First-principles data

dissociation of adsorbed CF₂O into adsorbed CFO and F on Ir(100)
functional: rev-vdW-DF2
length of the breaking C-F bond in the transition state: 1.50 angstrom
absolute value of the transition-state imaginary frequency, frozen slab: 60 1/cm
total net Bader charge of the adsorbed species in the TS geometry: -0.68 e
ZPE difference between transition state and initial state: -0.02 eV